Calculated properties

Formula & Space group & System & Method & Remark & Result \\
\hline
hexagonal elemental magnesium (Mg) & P63/mmc & decohesion between adjacent (11-20) planes, split where the atomic layer spacing is 1.59 Å & DFT-r2SCAN & - & decohesion energy without relaxation at a separation of 1.4 Å beyond the equilibrium interplanar spacing 0.951 J/m²; decohesion energy without relaxation at a separation of 1.9 Å beyond the equilibrium interplanar spacing 1.231 J/m²; decohesion energy without relaxation at a separation of 2.6 Å beyond the equilibrium interplanar spacing 1.468 J/m²; decohesion energy without relaxation at a separation of 3.6 Å beyond the equilibrium interplanar spacing 1.618 J/m²; energy per unit area to pull the two halves far apart without relaxation 1.697 J/m² \\
hexagonal trisilicon tetranitride (Si3N4) & P63/m & decohesion between adjacent (11-21) planes, β-Si3N4-type, interplanar spacing at the cut 0.52 Å, Si termination top and bottom & DFT-r2SCAN & - & decohesion energy without relaxation at a separation of 1.05 Å beyond the equilibrium interplanar spacing 5.806 J/m²; decohesion energy without relaxation at a separation of 1.4 Å beyond the equilibrium interplanar spacing 7.323 J/m²; decohesion energy without relaxation at a separation of 1.9 Å beyond the equilibrium interplanar spacing 8.118 J/m²; decohesion energy without relaxation at a separation of 2.6 Å beyond the equilibrium interplanar spacing 8.461 J/m²; decohesion energy without relaxation at a separation of 3.6 Å beyond the equilibrium interplanar spacing 8.562 J/m²; energy per unit area to pull the two halves far apart without relaxation 8.518 J/m² \\
cubic molybdenum (Mo) & Im-3m & (100) cleavage with Cr replacing Mo atoms at the fracture plane, 2.52 Cr atoms/nm² (1 per 4 primitive surface cells), charge-neutral supercell, cleaved between atomic layers 1.58 Å apart & DFT-r2SCAN & r2SCAN probably overstates the clean faces' magnetism & decohesion energy without relaxation at a separation of 0.25 Å beyond the equilibrium interplanar spacing 0.409 J/m²; decohesion energy without relaxation at a separation of 0.45 Å beyond the equilibrium interplanar spacing 1.094 J/m²; decohesion energy without relaxation at a separation of 0.65 Å beyond the equilibrium interplanar spacing 1.884 J/m²; decohesion energy without relaxation at a separation of 0.9 Å beyond the equilibrium interplanar spacing 2.865 J/m²; decohesion energy without relaxation at a separation of 1.4 Å beyond the equilibrium interplanar spacing 4.461 J/m²; energy per unit area to pull the two halves far apart without relaxation 7.035 J/m² \\
hexagonal yttrium (Y) & P63/mmc & decohesion between adjacent (11-20) planes, split where the atomic layer spacing is 1.84 Å & DFT-r2SCAN & a lower, probably false magnetic state was set aside & decohesion energy without relaxation at a separation of 0.15 Å beyond the equilibrium interplanar spacing 0.027 J/m²; decohesion energy without relaxation at a separation of 0.3 Å beyond the equilibrium interplanar spacing 0.100 J/m²; decohesion energy without relaxation at a separation of 0.45 Å beyond the equilibrium interplanar spacing 0.204 J/m²; decohesion energy without relaxation at a separation of 0.6 Å beyond the equilibrium interplanar spacing 0.327 J/m²; decohesion energy without relaxation at a separation of 0.8 Å beyond the equilibrium interplanar spacing 0.507 J/m²; decohesion energy without relaxation at a separation of 0.9 Å beyond the equilibrium interplanar spacing 0.599 J/m² \\
cubic elemental silicon (Si) & Fd-3m & (111) cleavage with As replacing Si atoms at the fracture plane, 3.9 As atoms/nm² (1 per 2 primitive surface cells), charge-neutral supercell, cleaved between atomic layers 2.36 Å apart & DFT-r2SCAN & - & decohesion energy without relaxation at a separation of 0.25 Å beyond the equilibrium interplanar spacing 0.207 J/m²; decohesion energy without relaxation at a separation of 0.45 Å beyond the equilibrium interplanar spacing 0.507 J/m²; decohesion energy without relaxation at a separation of 0.65 Å beyond the equilibrium interplanar spacing 0.805 J/m²; decohesion energy without relaxation at a separation of 0.9 Å beyond the equilibrium interplanar spacing 1.128 J/m²; decohesion energy without relaxation at a separation of 1.4 Å beyond the equilibrium interplanar spacing 1.629 J/m²; decohesion energy without relaxation at a separation of 2.2 Å beyond the equilibrium interplanar spacing 1.990 J/m² \\